{"formula": "AlInPSb", "sg": "P3m1", "xc": "DFT-PBEsol", "formation energy [eV per atom]": -0.18}
{"formula": "SiTe2", "sg": "C2/c", "xc": "rev-vdW-DF2", "computed band gap [eV]": 0.00}
{"formula": "Co3Si2Ge", "sg": "P-3m1", "xc": "mBEEF", "volume [Å³ per atom]": 10.9}
{"formula": "Sn2Si5GeC2", "sg": "Cm", "xc": "DFT-PBEsol", "reflectance at 589 nm [%]": 53.64, "refractive index at 589 nm": 4.123, "extinction coefficient at 589 nm": 3.054, "refractive index at 193 nm": 1.200, "extinction coefficient at 193 nm": 2.359}
{"formula": "Sr2MgGa7", "sg": "P-4m2", "xc": "DFT (r2SCAN)", "lattice constant a [Å]": 4.401, "lattice constant c [Å]": 11.05}
{"formula": "Bi2SbGaTe6", "sg": "Pm", "case": "two-dimensional (2D) nanosheet, 2 layers", "xc": "r2SCAN+rVV10", "electron affinity [eV]": 4.95}
{"formula": "Zr5Al3", "sg": "I4/mcm", "case": "(101) surface, 12.0 Å film", "xc": "r2SCAN+SOC", "computed band gap [eV]": 0.00}
{"formula": "Be3Hg2Se3Te2", "sg": "Cm", "xc": "DFT (r2SCAN)", "computed band gap [eV]": 0.81}
{"formula": "InCu4Ca", "sg": "F-43m", "case": "Ti_Ca center, 1 in 4", "xc": "r2SCAN+SOC", "density of states within about 0.4 eV of the Fermi level [states/eV per atom]": 0.377}
{"formula": "Zn3Mg6Sr2", "sg": "P-62m", "xc": "r2SCAN+D3(BJ)-ATM", "density of states within about 0.4 eV of the Fermi level [states/eV per atom]": 0.560}
{"formula": "Sn2Zn2Ba3", "sg": "C2/m", "xc": "DFT (r2SCAN)", "lattice constant a [Å]": 12.63, "lattice constant b [Å]": 5.092, "lattice constant c [Å]": 8.254}
{"formula": "Mo2WTa", "case": "(010) slab, about 9 Å thick (on the ordered crystal's own axes), with Nb for the outermost Mo", "xc": "DFT (r2SCAN)", "density of states within about 0.2 eV of the Fermi level [states/eV per atom]": 0.685}